Q: What does r²SCAN+rVV10 give for GaB₂Sb₂P (Amm2, orthorhombic)?
A: The density of states within about 0.4 eV of the Fermi level is 0.138 states/eV per atom.